W4S5Se3 in No. 6, Pm ordered phase, 46% dissimilar pairs by optB88-vdW (remark: doubtful: it includes the strain energy of another functional's geometry) => E − E(Pm order, 25% unlike pairs) -3.363 meV/atom